First-principles data

Formula & System & Method & Remark & Energy change on moving the solute from a substitutional site in bulk Ru to the most stable segregation site [eV] \\
\hline
(21-31) twin boundary in hcp Ru with Zn solute & area per solute atom of 0.93 nm² & PBEsol & the same calculation in r2SCAN missed its lab check & -0.63 \\